DFT results

1. vanadium diarsenide (VAs2) (C2/m), (20-1) surface, terminated by As over As and V: r²SCAN displacement of surface arsenic atoms away from the middle of the slab -0.04 Å
2. L21 YAg2In, (110) surface, terminated by YAg2In over YAg2In: r²SCAN work function φ 3.8 eV
3. Ba3Ga4O9 (P-1), (010) surface, ending in Ba over O, from the bulk band edges: r²SCAN electron affinity χ 0.8 eV
4. Ag2HgGeSeS3 (Cm), (110) surface, terminated by half a layer of Hg over S, from the bulk band edges: r²SCAN electron affinity χ 5.1 eV
5. monoclinic zirconium(IV) oxide (P2_1/c), pair made of a Cl substitutional on O and a Ge substitutional on Zr (Cl_O–Ge_Zr): HSE06 total magnetization for charge state q = +1 0 Bohr magnetons, total magnetization for charge state q = -1 0 Bohr magnetons
6. In2Se2.778O0.222 (P6_1), statistically disordered mixed crystal: HSE06 computed band gap in the presence of spin-orbit coupling 1.75 eV
7. LaTiSbO6 (P-31c), (0001) surface, terminated by half a layer of La over 3 O: r²SCAN filled surface-state level above Ev 0.15 eV, mean of the two principal surface stresses (tension positive) -1.7 N/m
8. Sc0.625Mo0.375N (Fm-3m), statistically disordered mixed crystal: r²SCAN average magnitude of the local Mo spin moment (atomic spheres) 0.43 Bohr magnetons
9. LiPrO2 (P21/c), (102) surface, ending in PrO over O: r²SCAN E_surf 0.9 J m⁻²
10. C15H14CoN2O4 (P-1): HSE06 computed monolayer band gap 2.83 eV
11. yttrium pentaphosphide (YP5) (P2_1/m), (10-1) surface, terminated by 2 P over YP2, from the bulk band edges: HSE06 electron affinity χ 5.4 eV
12. bixbyite In2O3 (Ia-3), Ti on In's site next to interstitial H: PBE0 pair binding energy for Ti_In¹⁺ + H_i¹⁺ -> (Ti_In-H_i)²⁺ (isolated defects minus complex) -0.24 eV
13. ordered Ga0.25Al0.75N (P-43m), N vacancy (V_N): HSE06 (2+/3+) charge transition level above the VBM 0.59 eV, (2+/3+) charge transition level below the CBM 4.04 eV, (1+/2+) charge transition level above the VBM 0.80 eV, (1+/2+) charge transition level below the CBM 3.83 eV, (0/1+) charge transition level above the VBM 3.93 eV, (0/1+) charge transition level below the CBM 0.70 eV
14. indium monophosphide (InP), diffusion of In-site Al via In vacancies, 3- charge state: r²SCAN energy barrier for three-dimensional migration 2.18 eV, max. ETS over solute jumps 2.18 eV
15. Ca2TaN3 (Cmc2_1), (110) surface, terminated by N over CaTaN, from the bulk band edges: HSE06 electron affinity χ 0.5 eV
16. calcium metagermanate (CaGeO3) (P-1), vanadium substitutional on Ge, site 2i at 0.28 0.77 0.5: r2SCAN with HSE06 band edges number of unpaired electrons (q = +1) 0.00, number of unpaired electrons (q = 0) 1, number of unpaired electrons (q = -2) 1
17. Rb2ZrF6 (P-3m1), (01-11) surface, ending in 2 F over F, from the bulk band edges: r²SCAN valence band maximum below the vacuum level 9.3 eV
18. LaOS (Cmce), self-trapped hole: r²SCAN (remark: no self-trapped carrier was found) energy gain of the trapped state over the delocalized state 0.00 eV
19. KTP-type potassium germanyl phosphate, K vacancy (V_K), site 4a at 0.11 0.19 0, in the growth that favours it most: r2SCAN with HSE06 band edges (remark: further charges may be stable) formation energy (charge 0, Fermi level at VBM) 1.06 eV, formation energy (charge -1, Fermi level at VBM) 2.86 eV
20. Ca4NiO6 (R-3c), Ca interstitial (Ca_i), in equilibrium with the phases into which the crystal would decompose: r2SCAN with HSE06 band edges (remark: further charges may be stable) defect formation energy at mid-gap 5.21 eV
21. Cu7Ag (P4/mmm), (100) surface, ending in half a plane of Cu over Cu3Ag: r²SCAN displacement of surface copper atoms away from the middle of the slab -0.23 Å
22. Ra2B5O9I (Pnn2), Si substitutional on B (Si_B), site 4c at 0.18 0.3 0.5: HSE06 (remark: further charges may be stable) (0/1+) charge transition level above the VBM 4.74 eV, (0/1+) charge transition level below the CBM 0.61 eV, (1-/0) charge transition level above the VBM 4.90 eV, (1-/0) charge transition level below the CBM 0.44 eV
23. Cu4Ga3AlSe8 (P1), (001) surface, ending in Se over Ga, Se and Al, from the bulk band edges: HSE06 valence band maximum below the vacuum level 5.7 eV
24. 4H-carborundum, pair made of a B substitutional on C and a Mg substitutional on Si (B_C–Mg_Si): HSE06 (remark: B_C–Mg_Si can rearrange into a lower defect) metastable (1+/2+) charge transition level above the VBM 0.26 eV, metastable (1+/2+) charge transition level below the CBM 2.88 eV, metastable (0/1+) charge transition level above the VBM 0.60 eV, metastable (0/1+) charge transition level below the CBM 2.54 eV, metastable (1-/0) charge transition level above the VBM 0.65 eV, metastable (1-/0) charge transition level below the CBM 2.49 eV
25. Sr3Mg2In (P-3m1), (10-10) surface, terminated by Sr2MgIn over Sr2Mg2: r²SCAN mean of the two principal surface stresses (tension positive) 0.3 N/m
26. Sc6CoAl2 (P-62m), (10-10) surface, terminated by Sc over Al: r²SCAN mean of the two principal surface stresses (tension positive) 0.3 N/m
27. Y10RhAl3 (P63/mmc), (10-10) surface, ending in half a plane of Y over Y: r²SCAN work function φ 3.0 eV
28. BaAg2GeS4 (I-42m), (001) surface, terminated by half a layer of Ag over 2 S, from the bulk band edges: r²SCAN electron affinity χ 3.9 eV
29. Ti2PoSe6 (C2/m): HSE06 computed monolayer band gap 1.01 eV
30. CdSn0.5Si0.5As2 (I-42d), statistically disordered mixed crystal: r2SCAN+rVV10 formation energy -0.2 eV/atom
31. pyrite-type copper ditelluride, (210) surface, terminated by 1.5 Te (out of 2 Te) over Cu and, on the other side, terminated by 0.5 Te (out of 2 Te) over Cu, 2 Te and Cu: r²SCAN mean surface excess energy per unit area 0.28 J m⁻², azimuthally averaged mean surface stress (tensile > 0) 0.6 N/m
32. gallium mononitride (GaN), pair made of a Li substitutional on Ga and a P substitutional on N (Li_Ga–P_N): HSE06 (remark: Li_Ga–P_N can rearrange into a lower defect) metastable (0/1+) charge transition level above the VBM 1.07 eV, metastable (0/1+) charge transition level below the CBM 2.12 eV, metastable (1-/0) charge transition level above the VBM 1.22 eV, metastable (1-/0) charge transition level below the CBM 1.97 eV